First-principles data

With transition-state theory on ωB97M-V//r2SCAN+rVV10, we obtain for the reaction O-[C3H9Si]* + Hf(OiPr)4 → O-Hf(OiPr)3* + [C3H9Si]OiPr (Hf(OiPr)4 = tetraisopropoxohafnium) at a full inhibitor layer of (dimethylamino)trimethylsilane (bound by SiMe3(NMe2) + H* → SiC3H9* + C2H7N; 2.5 per nm²) on amorphous HfO2 with 6.7 OH/nm² (1.19 nm² cell, gas at 10 Pa) (remark: not checked against measurements; crowded by its periodic images; one patch of a glass that a learned potential made; with estimated vibrations) a log₁₀ of the net reaction rate per surface site (s⁻¹) at 150 °C, side reactions ignored of -7.1, a log₁₀ of the net reaction rate per surface site (s⁻¹) at 250 °C, side reactions ignored of -7.2 and a log₁₀ of the net reaction rate per surface site (s⁻¹) at 350 °C, side reactions ignored of -7.3.
With transition-state theory on rev-vdW-DF2//r2SCAN+rVV10, we obtain for the reaction C4H10N* + H2O → BuNH2 + OH* at a full inhibitor layer of butylamine (bound by BuNH2 → C4H10N* + ½ H2; 6.1 per nm²) on clean (110) surface of tungsten (1.48 nm² cell, gas at 10 Pa) (remark: r2SCAN+rVV10 missed its lab check on layers' densities and losses) an activation energy for reaction out of the adsorbed state from the Arrhenius equation at 250 °C of 0.66 eV, a common logarithm of the forward reaction rate coefficient (per second, from the adsorbed state) at 250 °C of 3.3 and a log10 of the probability of reaction per gas-surface collision at 250 °C of -9.4.
Calculations on the reaction Y(MeCp)3 → Y(MeCp)2* + MeCp* (Y(MeCp)3 = tris(methylcyclopentadienyl)yttrium) at a full inhibitor layer of aniline (bound by aniline → C6H6N* + ½ H2; 4.5 per nm²) on TiN(100) (clean surface) (1.78 nm² cell, gas at 10 Pa) with transition-state theory on rev-vdW-DF2//r2SCAN+rVV10 (remark: not checked against measurements; a surface atom is drawn up, over an unknown barrier; from a constrained structure, not a true saddle; its electronic state is in doubt; the final products' energy is unknown; with estimated vibrations) yield a log₁₀ of the net reaction rate per surface site (s⁻¹) at 150 °C, side reactions ignored of -62.4, a log₁₀ of the net reaction rate per surface site (s⁻¹) at 250 °C, side reactions ignored of -51.0 and a log₁₀ of the net reaction rate per surface site (s⁻¹) at 350 °C, side reactions ignored of -43.1.
With transition-state theory on rev-vdW-DF2//r2SCAN+rVV10, we obtain for the reaction [C8H17O3P]H* + HfCl4 → [C8H17O3P]HfCl3* + HCl at a full inhibitor layer of octylphosphonic acid (bound by OctPO3H2 + OH* → PC8H18O3* + H2O; 4.1 per nm²), less one molecule per cell, on amorphous SiO2 with 4.1 OH per nm² (1.45 nm² cell, gas at 10 Pa) (remark: not checked against measurements; a higher saddle may lie on the way; from a constrained structure, not a true saddle; one patch of a glass that a learned potential made; the products lie above the transition state; the reference layer relaxed to a lower form; the separated products may be too high; the slab has a lower form; with estimated vibrations) a log₁₀ of the net reaction rate per surface site (s⁻¹) at 150 °C, side reactions ignored of 0.9, a log₁₀ of the net reaction rate per surface site (s⁻¹) at 250 °C, side reactions ignored of 0.7 and a log₁₀ of the net reaction rate per surface site (s⁻¹) at 350 °C, side reactions ignored of 0.6.
Calculations on the reaction Ru(acac)2(CO)2 → Ru(acac)2(CO)* + CO* (Ru(acac)2(CO)2 = bis(acetylacetonato)dicarbonylruthenium) at a full inhibitor layer of butanethiol (bound by BuSH → C4H9S* + ½ H2; 5.7 per nm²), less one molecule per cell, on bare Ru(0001) (1.57 nm² cell) with optB88-vdW//r2SCAN+rVV10 (remark: not checked against measurements; a higher saddle may lie on the way; from a constrained structure, not a true saddle; the inhibitors move aside, over an unknown barrier) yield a transition-state energy referenced to the reactants at infinite separation of 1.93 eV, an activation barrier from the adsorbed state of 2.99 eV and a change in transition-state energy due to the inhibitor (inhibited − uninhibited, most favorable site on each) of 4.80 eV.